Calculated properties

At the r²SCAN+rVV10 level, neutral antisite Se on the W sublattice (site 2 of 2) in trigonal CrW2S4Se2 [P3m1, trigonal] (36-atom supercell, elemental reference states) (remark: doubtful: the cells may be in different spin or electronic states, so their differences needn't come from the stated change) shows a formation enthalpy of 6.8 eV.

According to r²SCAN, a neutral N interstitial defect in orthorhombic ScLaC [Pmmn, orthorhombic] (36-atom supercell, elemental reference states) has a formation enthalpy of -2.8 eV.

According to HSE06, neutral antisite P on the Sb sublattice (site 2 of 2) in monoclinic In4P2AsSb [Cm, monoclinic] (32-atom supercell, elemental reference states) (remark: doubtful: it includes the strain energy of another functional's geometry) has a formation enthalpy of -0.3 eV.

At the PBEsol level, a neutral vacancy on the S sublattice (next to 1 Ga, 1 Mg and 2 Y) in orthorhombic GaYMgS4 [Imma, orthorhombic] (28-atom supercell, elemental reference states) shows a formation enthalpy of 3.0 eV.